{"formula": "BaCr₂Sb₂S", "sg": "P4/mmm, #123", "xc": "PET-OMat-S (machine-learned potential)", "lowest zone-center optical phonon frequency (negative if imaginary) [cm^-1]": 26.69}
{"formula": "HfSiO₄", "sg": "F4̄3m, #216", "xc": "DFT (PBE)", "lowest zone-center optical phonon frequency (negative if imaginary) [cm^-1]": 16.11}